| compound | symmetry | system | method | result |
|---|---|---|---|---|
| monoclinic BaAs₃ | C2/m | ε = +2% along [001], all other strain components zero | PET-OMAD-S (machine-learned potential) | E(ε) − E(0) 1.945 meV atom⁻¹; uniaxial normal stress (compression negative) 1.116 GPa |
| monoclinic K₂PbCd₂Te₄ | C2/m | under uniaxial strain of -1% in the [100] direction | SevenNet-l3i5 (machine-learned potential) | E(ε) − E(0) 0.301 meV atom⁻¹; uniaxial normal stress (compression negative) -0.263 GPa |
| monoclinic Ti₂CN | C2/m | under uniaxial strain of +3% in the [100] direction | GFN1-xTB (tight binding) | E(ε) − E(0) 8.821 meV atom⁻¹; uniaxial normal stress (compression negative) 9.306 GPa |
| rhombohedral Co₃Ga₂In₂ | R-3m | biaxial ε_∥ = -1.5%, (10-10) plane | PET-OMat-S (machine-learned potential) | E(ε) − E(0) 3.957 meV atom⁻¹; direction-averaged in-plane stress σ_ip (positive for tension) -2.655 GPa |